DFT-HSE06 run on B5N2P2As (No. 160) finished: cell volume per atom = 9.7 Å³ per atom
DFT-PBEsol run on magnesium zinc oxide Mg2ZnO3 (No. 9), (001)-plane biaxial strain: -1.2% finished: cell volume per atom = 11.7 Å³ per atom
DFT-r2SCAN run on TiRu7 intermetallic (No. 187) finished: cell volume per atom = 13.8 Å³ per atom
DFT-HSE06 run on Pb4Cd2Se5Te (P-3m1), +1.5% biaxial strain in the (0001) plane finished: cell volume per atom = 28.4 Å³ per atom
mBEEF run on potassium silver bromide KAgBr2 (No. 129) finished: cell volume per atom = 34.1 Å³ per atom
DFT-HSE06 run on bismuth oxytelluride (No. 139), (110)-plane biaxial strain: +0.8% finished: cell volume per atom = 20.3 Å³ per atom
PET-OMat-S+D3(BJ) (machine-learned potential) run on indium gallium selenide InGa5Se6 (No. 8) finished: cell volume per atom = 25.3 Å³ per atom
r2SCAN+SOC run on Nb6Pt3CuNi2 intermetallic (No. 12) finished: cell volume per atom = 15.3 Å³ per atom